According to r²SCAN+rVV10, Ba2WO5 [Pnma, orthorhombic] (remark: doubtful: it includes the strain energy of another functional's geometry) has a formation energy from the elements of -3.0 eV atom⁻¹.

According to PBEsol, a (111) surface slab of AuGa2 (~10 Å thick, outermost Ga replaced by Sb) has a work function Φ of 4.2 eV.

According to revTPSS, beta-cristobalite silica [I-42d, tetragonal] has a calculated VBM–CBM gap of 6.1 eV. Experimentally, SiO2 (phase not stated) has a band gap of 9.0 eV (indirect).

At the HSE06 level, As substituting for Te in Ag2CdSiSe2Te2 [Fmm2] (1 in 8) shows a calculated maximum bandgap in the neighbourhood of the Fermi energy of 0.593 eV and a calculated HOMO-LUMO gap of 0.000 eV.

At the LDA level, Mg2In9Ga [P4/mmm, tetragonal] (remark: doubtful: it includes the strain energy of another functional's geometry) shows a formation energy from the elements of 0.0 eV atom⁻¹.

According to PET-OMat-S+D3(BJ) (machine-learned potential), Rb3NaAu2BiSb [Pm, monoclinic] has a cell volume per atom of 34 Å3/atom.

According to PBEsol, Na4AgCl5 [R-3m, rhombohedral] has an effective mass of electrons of 0.45 m_0.

At the HSE06 level, the Y_Mo defect in D019 MoIr3 (sublattice concentration 1/6) shows a substitution energy of -0.7 eV.

According to MVS, the Na_i (q = 0) defect in Na2MoF6 [P-31m, trigonal] (calculated in a cell of 27 atoms) has a net spin magnetisation per cell of 6.997 μ_B and a highest spin magnetic moment among all atomic sites of 2.044 μ_B.

At the vdW-DF level, NiSnSb [Pmn21, orthorhombic] shows an electronic DOS in a window of about ±0.4 eV centered on the Fermi energy of 0.383 states/eV per atom.

According to HSE06, the Ta5Nb2Co6 (10-11) surface [R-3m, rhombohedral] (film thickness 8.4 Å) has a calculated VBM–CBM gap of 0.0 eV.

At the TASK level, the (110) facet of cadmium polonide (CdPo) [F-43m, cubic] (film thickness 14.2 Å) shows an electron affinity of 3.8 eV.